Calculations on CH3CH2O* on Rh(111) at an acac precoverage of 1.9 nm⁻² (1.57 nm² cell, acac: acetylacetonate) with rev-vdW-DF2 yield a closest O(ads)–Rh(surf) contact of 2.13 angstrom, a C–H bond distance in the adsorbate of 1.10 angstrom, a length of the C–C bond in the adsorbed state of 1.51 angstrom and a C–O bond distance in the adsorbate of 1.44 angstrom.